Calculated properties

We ran HSE06 on the Sc₇Cl₁₂(10-10) surface (R3) (terminated by Cl over Cl, Cl (out of ScCl), Sc, Cl, Sc, Cl, Cl, Sc and Sc, from the bulk band edges) and found that its electron affinity is 3.3 eV.
We ran r²SCAN on the (101) surface of Pr6N3S4Br (Pnma) (ending in S (out of PrNS) over Pr, Pr, S, N, Pr2NS2, S, Pr, PrN (out of PrNS) and Pr, from the bulk band edges) (remark: 4f levels left out) and found that its electron affinity is 3.5 eV.